Simulation summary

formula & symmetry & theory & remark & energy of mixing from VSn and TaSn in the I4/mmm structure [meV/atom] \\
\hline
TaVSn$_2$ & I4mm & r²SCAN+SOC & doubtful: it includes the strain energy of another functional's geometry & 17.06 \\